LDA run on GaAl5P4As2 (No. 156) (remark: doubtful: it includes the strain energy of another functional's geometry) finished: E_form = -0.52 eV per atom
PBEsol+D3 run on GeSeTe (No. 24) (remark: doubtful: it relaxed to a cell whose proportions differ from the given one's by over 8%) finished: E_form = -0.07 eV per atom
SCAN run on Zn2SiO4 (zinc orthosilicate) (No. 121) (remark: doubtful: it includes the strain energy of another functional's geometry) finished: E_form = -2.27 eV per atom [measured: Zn2SiO4 (R-3): formation enthalpy -1636.7 kJ/mol (298 K)]
HSE06 run on Y3CuZnAg (I4/mmm) finished: E_form = -0.32 eV per atom
rev-vdW-DF2 run on Sn2PtS6 (No. 12) finished: E_form = -0.52 eV per atom
r2SCAN+rVV10 run on NiPSe3 (C2/m) (remark: not the ground state) finished: E_form = -0.27 eV per atom
PBEsol run on ordered Mg0.75Hg0.25Te (No. 215) finished: E_form = -0.64 eV per atom
r2SCAN-L run on BaLa2Se3 (No. 164) (remark: doubtful: it includes the strain energy of another functional's geometry) finished: E_form = -2.19 eV per atom
MACE-MPA-0 (machine-learned potential) run on Mg2Hg4S2TeSe3 (No. 8) finished: E_form = -0.54 eV per atom
r2SCAN run on CsRb2Ag3AsP (R3m) finished: E_form = -0.44 eV per atom
rev-vdW-DF2 run on MgCuP (No. 186) (remark: doubtful: it includes the strain energy of another functional's geometry) finished: E_form = -0.41 eV per atom
PBEsol run on V2Fe3Pt3 (C222) (remark: doubtful) finished: E_form = -0.36 eV per atom